Computed values

| crystal | space group | case | theory | remark | result |
|---|---|---|---|---|---|
| W3Se4S2 | P-6m2, No. 187 | F on the S site, at the allowed chemical potentials that minimize its formation energy | r²SCAN+rVV10 with HSE06 band edges | The perfect crystal gains by a distortion that a defect or a carrier set off in another calculation, so it is probably unstable at 0 K, and these numbers are for the undistorted form | formation energy in the +1 charge state with the Fermi level at the valence band maximum 1.51 eV; formation energy in the 0 charge state with the Fermi level at the valence band maximum 1.87 eV; formation energy in the -1 charge state with the Fermi level at the valence band maximum 3.06 eV |
| Rb2PdF6 | Fm-3m, No. 225 | S on the F site, at the allowed chemical potentials that minimize its formation energy | r²SCAN with HSE06 band edges | - | formation energy in the +1 charge state with the Fermi level at the valence band maximum -0.04 eV; formation energy in the 0 charge state with the Fermi level at the valence band maximum 2.18 eV; formation energy in the -1 charge state with the Fermi level at the valence band maximum 6.33 eV |
| MoTeO6 | R-3, No. 148 | Tb on the Mo site, in equilibrium with the host's decomposition products | r²SCAN with HSE06 band edges | - | formation energy in the +3 charge state with the Fermi level at the valence band maximum 0.77 eV; formation energy in the +2 charge state with the Fermi level at the valence band maximum 2.58 eV; formation energy in the +1 charge state with the Fermi level at the valence band maximum 3.90 eV; formation energy in the -2 charge state with the Fermi level at the valence band maximum 9.23 eV; formation energy in the -3 charge state with the Fermi level at the valence band maximum 10.56 eV |
| BaIn2Se4 | Fddd | F on Se's site, site 32h at 0.0 0.09 0.25, in the growth that favours it most | r²SCAN+rVV10 with HSE06 band edges | - | formation energy in the +1 charge state with the Fermi level at the valence band maximum -0.04 eV; formation energy in the -1 charge state with the Fermi level at the valence band maximum 3.43 eV |